Crystal, System, Method, Remark, Result
gaseous SiH3(CF3), name: (trifluoromethyl)silane, G0W0@ωB97X-D3(BJ)//ωB97X-D3(BJ), -, "electron binding energy of occupied level 1, numbered downward from the highest with degenerate levels taken together 12.6 eV; electron binding energy of occupied level 2, numbered downward from the highest with degenerate levels taken together 13.6 eV; electron binding energy of occupied level 3, numbered downward from the highest with degenerate levels taken together 15.2 eV; electron binding energy of occupied level 4, numbered downward from the highest with degenerate levels taken together 15.8 eV; electron binding energy of occupied level 5, numbered downward from the highest with degenerate levels taken together 16.8 eV; electron binding energy of occupied level 6, numbered downward from the highest with degenerate levels taken together 17.8 eV"
bare Ag(111), "ordered monolayer of the phosphonic acid C6H6F9O3P (R-PO(OH)2 → RPO3H* + ½ H2, R = 1H,1H,2H,2H-perfluorohexyl), 2.78 molecules per nm², 1 per cell", rev-vdW-DF2, this kind of calculation missed its lab check; such changes were mostly too negative, coating-induced work function change 1.05 eV